r2SCAN+U run on La2MoO5 (I4/m) finished: CBM effective mass = 2.40 m₀
r2SCAN+U run on Ni2O5S (I41/amd) finished: CBM effective mass = 6.10 m₀
r2SCAN+rVV10 run on C3HO6Tb (Pnma) finished: CBM effective mass = 7.10 m₀
r2SCAN+U run on Rb3Ag2UCl9 (C2/m) finished: CBM effective mass = 6.10 m₀